Mg2BeCdS4 [No. 160], neutral magnesium-on-beryllium antisite (site 1 of 2), 64-atom cell, from the pure elements by rev-vdW-DF2 (remark: doubtful: it includes the strain energy of another functional's geometry) => defect formation energy -1.3 eV
In2Ga4Te3Se3 [No. 8], free-standing 2D crystal, 1 layer by rev-vdW-DF2 => mean electron mass 0.26 m_e